| compound | space group | case | method | remark | result |
|---|---|---|---|---|---|
| Au₄H₄SeS₃ | Cm | - | LDA | - | calculated smallest direct gap 1.581 eV |
| BaHBrCl | Pm | at 2 GPa | HSE06 | - | calculated smallest direct gap 6.408 eV |
| LiAsF6 | Fm-3m | - | DD-PBE0 | - | calculated smallest direct gap 12.98 eV |
| BeHg3TeS3 | R3m | - | LDA (VWN) | - | calculated smallest direct gap 0.337 eV |
| Sn₂RbCsO₃ | R3̄m | (101̄0) in-plane biaxial strain of -2.4%, no out-of-plane cell relaxation | SCAN+rVV10 | - | calculated smallest direct gap 1.118 eV |
| Cd3Ga3Sb3SeS2 | Cm | - | LDA | doubtful: the gap is so narrow that the bands may be crossed or inverted | calculated smallest direct gap 0.089 eV |
| Mg2Sn2SSe3 | Pmm2 | - | r²SCAN | - | calculated smallest direct gap 1.152 eV |
| Sn₂Pb₃MgS₆ | P3m1 | at the lattice parameters of MgPb₃Sn₂Se₆ | r²SCANh | - | calculated smallest direct gap 1.608 eV |
| Ca₃S₂Te | P3̄m1 | under biaxial strain of -1.5% in the (0001) plane | DD-r²SCANH | - | calculated smallest direct gap 3.307 eV |
| Mo₂WS₅Te | Cm | - | optB86b-vdW | - | calculated smallest direct gap 1.508 eV |
| Sn2Ge2SSe3 | R3m | - | HSE06 | - | calculated smallest direct gap 0.489 eV |
| Pb5ZnSe2Te4 | P3m1 | - | HSE06 | - | calculated smallest direct gap 1.452 eV; hole mass (harmonic mean over directions) 0.668 m_e |
| ZnSn₂O₂Cl₂ | C2/m | - | HISS | - | calculated smallest direct gap 3.737 eV |
| cristobalite-type AlPO4 | I-4 | - | HSE06 | - | calculated smallest direct gap 7.527 eV; energy relative to the Cmcm structure -104.9 meV/atom |
| KCl₂F | P4/mmm | - | LDA | - | calculated smallest direct gap 2.049 eV |
| Zn₂CdCaSe₄ | Pmm2 | - | DD-PBE0 | - | calculated smallest direct gap 2.410 eV |